Simulation summary

AmBrO, two-dimensional structure; DFT-PBEsol (remark: doubtful); electron work function 5.28 eV
Se4SnZr, two-dimensional structure, biaxially strained in plane by -0.5%; DFT-PBEsol; electron work function 5.84 eV